When tetragonal Y4CuAg3 in P4/mmm, No. 123 is calculated with r²SCAN, the mean atoms-in-molecules (AIM) charge on Y is 1.57 e, the mean atoms-in-molecules (AIM) charge on Cu is -1.58 e and the mean atoms-in-molecules (AIM) charge on Ag is -1.56 e.
When monoclinic ZrTi2NiPd3As4 in Pm, No. 6 is calculated with r²SCAN, the mean atoms-in-molecules (AIM) charge on Zr is 1.72 e, the mean atoms-in-molecules (AIM) charge on Ti is 1.45 e, the mean atoms-in-molecules (AIM) charge on Ni is -0.12 e, the mean atoms-in-molecules (AIM) charge on Pd is -0.43 e and the mean atoms-in-molecules (AIM) charge on As is -0.80 e.